Simulation summary

According to r2SCAN+DMFT at 600 K with a fixed double counting, paramagnetic, with an assumed rate for phonons, Th2Mn6CoNiP24 (R-3) (double counting: fixed, bands: r2scan, kelvin: 600) has a ρ_DMFT(600 K) of 340 uOhm cm.
At the r2SCAN+DMFT at 600 K with a fixed double counting, paramagnetic, with an assumed rate for phonons level, monoclinic Al3 Ge1 Mn2 (C2, monoclinic) (double counting: fixed, bands: r2scan, kelvin: 600) shows a ρ_DMFT(600 K) of 310 uOhm cm.
According to r2SCAN+DMFT at 600 K with a fixed double counting, paramagnetic, with an assumed rate for phonons, monoclinic As2 Be1 Fe2 (P2_1/m, monoclinic) (double counting: fixed, bands: r2scan, kelvin: 600) has a ρ_DMFT(600 K) of 341 uOhm cm and a S (DMFT, 600 K) of -9 μV/K.
At the r2SCAN+DMFT at 600 K with a fixed double counting, paramagnetic, with an assumed rate for phonons level, tetragonal Co2 Fe3 Ni1 Si2 (P-4m2, tetragonal) shows a ρ_DMFT(600 K) of 165 uOhm cm and a S (DMFT, 600 K) of -35 μV/K.